Calculated properties

- Sr6YAl(BO3)6 in R-3: r²SCAN static relative permittivity 10.2
- ordered Ge0.5Si0.5 in P-3m1, evaluated at temperature T = 300 K: r²SCAN median MFP of heat-carrying phonons 240 nm, median speed of heat-carrying phonons 3.4 km s⁻¹, median lifetime of the phonons responsible for heat conduction 80 ps
- ScSbSe3 in R3m: r²SCAN+rVV10 mean vibrational wavenumber of the Sc sublattice 199 cm^-1, mean vibrational wavenumber of the Sb sublattice 103 cm^-1, mean vibrational wavenumber of the Se sublattice 131 cm^-1
- KNaTeO3·3H2O in P31c, electrons: HSE06 + SOC thermoelectric power (TEP) at 900 K with doping of 1e+18 per cubic centimetre -739 uV/K, thermoelectric power (TEP) at 900 K with doping of 1e+19 per cubic centimetre -541 uV/K, thermoelectric power (TEP) at 900 K with doping of 1e+20 per cubic centimetre -342 uV/K, thermoelectric power (TEP) at 900 K with doping of 1e+21 per cubic centimetre -142 uV/K
- Ag6CrSiO8 in I41/amd, free carriers (electrons): HSE06 + SOC thermoelectric power (TEP) at 300 K with doping of 1e+18 per cubic centimetre -423 uV/K, thermoelectric power (TEP) at 300 K with doping of 1e+19 per cubic centimetre -230 uV/K, thermoelectric power (TEP) at 300 K with doping of 1e+20 per cubic centimetre -76 uV/K
- ordered Cd0.75Zn0.25S in P-43m, evaluated at temperature T = 300 K: r²SCAN cubic anharmonicity of the forces at classical thermal amplitudes as a percentage of the harmonic term 22, 100 × τ_4ph⁻¹/τ_total⁻¹ for heat-carrying modes 28, coherences' conductivity κ_C as a percentage of total lattice thermal conductivity 1
- AlPS4 in I222: r²SCAN+rVV10 and r²SCAN longitudinal e_max 0.04 C m⁻², hydrostatic piezoelectric strain coefficient (magnitude) 0.0 pC/N, (k_t²)_max 0.2 %, maximum squared thickness-shear coupling factor 1.3 %, maximum e_31,f of a clamped film 0.12 C m⁻², largest energy harvesting figure of merit e_31,f²/ε 0.43 GPa
- barium hafnium oxide Ba2HfO4 in I4/mmm: r²SCAN largest phonon frequency in the Brillouin zone 793 cm^-1, highest zone-center longitudinal optical phonon frequency 640 cm^-1, average phonon frequency 252 cm^-1, Debye temp. (from avg. phonon frequency) 484 K, largest frequency gap in the phonon band structure 0 cm^-1, zero-point vibrational energy (ZPVE) 46.9 meV atom⁻¹
- titanium manganese cobalt silicide TiMnCoSi in F-43m: r²SCAN optical permittivity ε_opt 28.4, vibrational part of the static dielectric constant 24.6, real part of the refractive index 5.33, birefringence 0.000, R (below E_g) 0.468, high-frequency polarizability α_∞ 9.84 Å³ per formula unit
- scandium oxysulphide in P-3m1, evaluated at temperature T = 300 K: r²SCAN phonon frequency at 50% of cumulative κ_lat (grain size 100 nm) 158 cm^-1, phonon frequency at 90% of cumulative κ_lat (grain size 100 nm) 298 cm^-1
- zinc hafnium nitride ZnHfN2 in I41/amd, holes in the valence band: HSE06 + SOC thermoelectric power (TEP) at 300 K with doping of 1e+18 per cubic centimetre 555 uV/K, thermoelectric power (TEP) at 300 K with doping of 1e+19 per cubic centimetre 358 uV/K, thermoelectric power (TEP) at 300 K with doping of 1e+20 per cubic centimetre 174 uV/K, thermoelectric power (TEP) at 300 K with doping of 1e+21 per cubic centimetre 49 uV/K
- ordered Sr0.5Ca0.5F2 in R-3m: r²SCAN energy above the ground-state hull 15 meV atom⁻¹, cohesive energy per atom 5.46 eV atom⁻¹, D_calc 3.81 g/cm^3
- O1-NiO2 in P-3m1: r²SCAN+U and r²SCAN+U+rVV10 static relative permittivity 12.8
- ordered In0.5Al0.5O in R-3m, free carriers (electrons): HSE06 + SOC thermoelectric power (TEP) at 300 K with doping of 1e+18 per cubic centimetre -469 uV/K, thermoelectric power (TEP) at 300 K with doping of 1e+19 per cubic centimetre -277 uV/K, thermoelectric power (TEP) at 300 K with doping of 1e+20 per cubic centimetre -114 uV/K, thermoelectric power (TEP) at 300 K with doping of 1e+21 per cubic centimetre -34 uV/K
- Ca2Mg2As2O in I4/mmm: r²SCAN + SOC intrinsic charge-carrier density (n_i, 900 K) 1.5e+16 cm^-3
- Ca2Ge7O16 in P-4b2, free carriers (electrons): HSE06 + SOC thermoelectric power (TEP) at 300 K with doping of 1e+18 per cubic centimetre -370 uV/K, thermoelectric power (TEP) at 300 K with doping of 1e+19 per cubic centimetre -183 uV/K, thermoelectric power (TEP) at 300 K with doping of 1e+20 per cubic centimetre -54 uV/K